Computed values

Q: What does DFT-HSE06 give for an O dangling bond (backed by one Si) with added H near the interface of SiO2 on Si(001) (4.0 Å into the amorphous SiO2 from interface 1) (remark: one site in one model; shallow levels aren't counted; a lower structure may be missing)?
A: The charge state stable for all Fermi levels in the Si band gap is 0.00 e.